Computed values

According to r2SCAN molecular dynamics, the recoil ejection of F from the surface of α-Al2O3(0001), initially bare, with O replaced by 2 F at 0.7 per nm² (single trajectory, F bonded to 3 Al atoms of the slab and 2.33 Å lower than the highest atom, given 14.97 eV of kinetic energy along the outward normal, 1.37 nm² supercell, T = 0 K) has a F kinetic energy perpendicular to the surface at 4.42 fs of 14.09 eV, a F kinetic energy perpendicular to the surface at 9.07 fs of 11.84 eV, a F kinetic energy perpendicular to the surface at 13.37 fs of 8.96 eV, a F kinetic energy perpendicular to the surface at 19.34 fs of 6.06 eV, a F kinetic energy perpendicular to the surface at 26.07 fs of 4.59 eV and a F kinetic energy perpendicular to the surface at 34.82 fs of 3.51 eV.
According to r2SCAN molecular dynamics, the recoil ejection of F from the surface of initially bare Ge(100), with buckled dimers (p(2×2)), then modified (added F: 7.8 per nm²) (kick along the outward normal to the F atom, which has 1 F-Ge bond to the surface and is outermost, 1.28 nm² cell at 0 K, one trajectory after a recoil of 5.425 eV) has a F kinetic energy perpendicular to the surface at 7.7 fs of 3.78 eV, a F kinetic energy perpendicular to the surface at 17.56 fs of 2.06 eV, a F kinetic energy perpendicular to the surface at 31.03 fs of 1.14 eV, a F kinetic energy perpendicular to the surface at 45.42 fs of 0.76 eV and a F kinetic energy perpendicular to the surface at 64.99 fs of 0.56 eV.